{"compound": "iridium oxide", "space_group": "No. 136", "system": "Mo interstitial (Mo_i)", "method": "RPBE on r²SCAN geometries", "remark": "not checked against measurements", "solution energy of Mo relative to bulk Mo [eV]": 2.50}